{"formula": "CaBeO2", "sg": "P3_121", "xc": "r2SCAN meta-GGA", "magnetic moment [μB/atom]": 0.00}
{"formula": "ScCo2", "sg": "Fd-3m", "xc": "r2SCAN meta-GGA", "magnetic moment [μB/atom]": 0.70}
{"formula": "Ni2SbTe2", "sg": "P6_3/mmc", "xc": "r2SCAN meta-GGA", "magnetic moment [μB/atom]": 0.00}
{"formula": "Al3SbO7", "sg": "P-1", "xc": "r2SCAN meta-GGA", "magnetic moment [μB/atom]": 0.00}
{"formula": "TaNS", "sg": "P213", "xc": "r2SCAN+rVV10", "magnetic moment [μB/atom]": 0.00}
{"formula": "Sn3GeO8", "sg": "Cmmm", "xc": "r2SCAN meta-GGA", "magnetic moment [μB/atom]": 0.00}
{"formula": "Ag2MgSiSe4", "sg": "I-42m", "xc": "r2SCAN+rVV10", "magnetic moment [μB/atom]": 0.00}
{"formula": "HfTeS", "sg": "Pnma", "xc": "r2SCAN meta-GGA", "magnetic moment [μB/atom]": 0.00}
{"formula": "ZrAs3", "sg": "P21/m", "xc": "r2SCAN+D4", "magnetic moment [μB/atom]": 0.00}
{"formula": "Cs2SnTe4", "sg": "P-1", "xc": "r2SCAN+rVV10", "magnetic moment [μB/atom]": 0.00}
{"formula": "TiNiSi-type MnNiSi", "experiment": "saturation moment per atom = 0.773 μB (300 K, at 20 kOe)", "xc": "r2SCAN meta-GGA", "magnetic moment [μB/atom]": 1.02}
{"formula": "Hf3Sb2", "sg": "I4/mmm", "xc": "r2SCAN meta-GGA", "magnetic moment [μB/atom]": 0.00}
{"formula": "Sc2Fe3Co", "sg": "R-3m", "xc": "r2SCAN meta-GGA", "magnetic moment [μB/atom]": 1.13}
{"formula": "CsUO3", "sg": "Pm-3m", "xc": "r2SCAN meta-GGA", "magnetic moment [μB/atom]": 0.00}
{"formula": "Nb3F7", "sg": "I4/mmm", "xc": "r2SCAN+rVV10", "magnetic moment [μB/atom]": 0.00}
{"formula": "BaSc4ReOsSb", "sg": "Cmcm", "xc": "r2SCAN+rVV10", "magnetic moment [μB/atom]": 0.00}
{"formula": "CuZnTi4N3", "sg": "Cm", "xc": "OFR2", "magnetic moment [μB/atom]": 0.00}
{"formula": "Pt7Cu2Zn11", "sg": "P4/mmm", "xc": "r2SCAN meta-GGA", "magnetic moment [μB/atom]": 0.00}
{"formula": "CeNiSb", "sg": "P63/mmc", "xc": "r2SCAN meta-GGA", "magnetic moment [μB/atom]": 0.35}
{"formula": "SrSiN2", "sg": "I-42d", "xc": "r2SCAN meta-GGA", "magnetic moment [μB/atom]": 0.00}
{"formula": "Sr6CuFe2WO14", "sg": "C2", "xc": "r2SCAN+U", "remark": "the magnetic order is undecided", "magnetic moment [μB/atom]": 0.29}
{"formula": "CsLaTh2O6", "sg": "C2/m", "xc": "HSE06 hybrid DFT", "magnetic moment [μB/atom]": 0.00}
{"formula": "Zn7HfTaO4N5", "sg": "Cc", "xc": "HSE06 hybrid DFT", "magnetic moment [μB/atom]": 0.00}
{"formula": "Sn3O4", "sg": "Pca2_1", "xc": "r2SCAN+rVV10", "magnetic moment [μB/atom]": 0.00}
{"formula": "Cu3Pt3Ru4Ir2O24", "sg": "Cmmm", "xc": "r2SCAN meta-GGA", "remark": "the magnetic order is undecided", "magnetic moment [μB/atom]": 0.13}
{"formula": "RhPb", "sg": "P6/mmm", "xc": "r2SCAN meta-GGA", "magnetic moment [μB/atom]": 0.00}
{"formula": "ordered AgSn0.25Ge0.75PH3I3", "sg": "P1", "xc": "HSE06 hybrid DFT", "magnetic moment [μB/atom]": 0.00}
{"formula": "Ta16InSe7", "sg": "P4mm", "xc": "r2SCAN+rVV10", "magnetic moment [μB/atom]": 0.00}
{"formula": "MgSn2S3", "sg": "Pnma", "xc": "HSE06 hybrid DFT", "magnetic moment [μB/atom]": 0.00}
{"formula": "Ba2TaSb3", "sg": "Pnma", "xc": "r2SCAN meta-GGA", "magnetic moment [μB/atom]": 0.00}
{"formula": "Na3YIn2S6", "sg": "C2/m", "xc": "r2SCAN meta-GGA", "magnetic moment [μB/atom]": 0.00}
{"formula": "Y17Zr20N40", "sg": "R3m", "xc": "DFT (PBEsol)", "magnetic moment [μB/atom]": 0.00}